## one Zr atom on a free-standing octahedral (1T) HfS₂ monolayer missing one S atom from the upper face and a nearest S atom from the lower face, at the site where it adsorbs
r2SCAN+rVV10 results
remark: this method missed its lab check
distance from the sheet's mid-plane: 2.50 Å

## single Mo atom on freestanding monolayer 1H-WS₂ with a V_W defect, at the site where it adsorbs
r2SCAN+rVV10 results
remark: this method missed its lab check
distance from the sheet's mid-plane: 0.00 Å

## one Nb atom on free-standing monolayer 1H-NbS2 with two S vacancies, one in each face and as close as they can be, at the transition state for passing through
rev-vdW-DF2 results
distance from the sheet's mid-plane: 1.21 Å
Bader charge of Nb: 0.74 e
Hirshfeld moment of Nb: 0.00 μB
net spin moment: 0 μB
shortest Nb-S distance: 2.38 Å
shortest Nb-Nb distance: 2.71 Å

## Sb (single atom) / pristine free-standing graphene, at the energy maximum along the penetration reaction coordinate
r2SCAN+rVV10 results
distance from the sheet's mid-plane: 0.49 Å
Bader charge of Sb: 1.58 e
Hirshfeld moment of Sb: 0.03 μB
net spin moment: 1 μB
shortest Sb-C distance: 1.99 Å
deformation energy of the sheet: 15.11 eV

## single Li atom on free-standing monolayer 1H-MoS₂ with a V_MoS6 vacancy complex (one Mo and its six S neighbours missing), at the energy maximum along the penetration reaction coordinate
r2SCAN+rVV10 results
distance from the sheet's mid-plane: 0.00 Å
Bader charge of Li: 0.87 e
Hirshfeld moment of Li: 0.12 μB
net spin moment: 5 μB
shortest Li-Mo distance: 3.07 Å
deformation energy of the sheet: 0.03 eV

## one Bi atom on a free-standing pristine PtS₂ monolayer with the octahedral 1T structure, at the site where it adsorbs
r2SCAN+rVV10 results
remark: this method missed its lab check
distance from the sheet's mid-plane: 2.54 Å

## single Zr adatom on a free-standing pristine 1H-NbS₂ monolayer, at the energy maximum along the penetration reaction coordinate
rev-vdW-DF2 results
distance from the sheet's mid-plane: 0.64 Å
Bader charge of Zr: 1.74 e
Hirshfeld moment of Zr: 0.00 μB
net spin moment: 0 μB
shortest Zr-S distance: 2.39 Å
shortest Zr-Nb distance: 2.84 Å

## Fe on free-standing 1L h-BN with a V_B whose 3 under-coordinated rim atoms are replaced by O, at the site where it adsorbs
r2SCAN+rVV10 results
remark: this method missed its lab check
distance from the sheet's mid-plane: 1.83 Å

## one Cr atom on a free-standing octahedral (1T) HfS₂ monolayer missing one S atom from the upper face and a nearest S atom from the lower face, at the energy maximum along the penetration reaction coordinate
r2SCAN+rVV10 results
distance from the sheet's mid-plane: 0.26 Å
Bader charge of Cr: 0.14 e
shortest Cr-S distance: 2.46 Å
shortest Cr-Hf distance: 2.64 Å
deformation energy of the sheet: 0.68 eV

## one Ne atom on free-standing monolayer 1H-MoS2 with one Mo vacancy, physisorbed
r2SCAN+rVV10 results
distance from the sheet's mid-plane: 4.50 Å
lateral distance from the defect's centre: 0.03 Å
Bader charge of Ne: -0.01 e
shortest distance from the guest Ne to the sheet's S: 3.48 Å
largest displacement of an atom of the sheet: 0.00 Å
net spin moment: 0.00 μB

## single Na atom on freestanding pristine hexagonal bilayer SiO₂, at the site where it adsorbs
r2SCAN+rVV10 results
remark: this method missed its lab check
distance from the sheet's mid-plane: 3.07 Å

## Pb (single atom) / free-standing 1L h-BN with divacancy, at the site where it adsorbs
r2SCAN+rVV10 results
remark: this method missed its lab check
distance from the sheet's mid-plane: 1.61 Å

## single Ag atom on free-standing monolayer 1H-MoSe₂ with a V_MoSe6 vacancy complex (one Mo and its six Se neighbours missing), at the site where it adsorbs
r2SCAN+rVV10 results
remark: this method missed its lab check
distance from the sheet's mid-plane: 0.00 Å

## single Al atom on freestanding monolayer 1H-MoS₂ with a V_Mo defect, at the site where it adsorbs
r2SCAN+rVV10 results
remark: this method missed its lab check
distance from the sheet's mid-plane: 0.00 Å

## single V atom on suspended graphene with a hexavacancy (one C6 ring missing) whose 6 rim atoms are each saturated with one H, at the site where it adsorbs
r2SCAN+rVV10 results
remark: this method missed its lab check
distance from the sheet's mid-plane: 1.62 Å

## isolated Ru atom on unsupported graphene with a divacancy whose rim has 4 C sites occupied by N, at the site where it adsorbs
r2SCAN+rVV10 results
remark: this method missed its lab check
distance from the sheet's mid-plane: 0.30 Å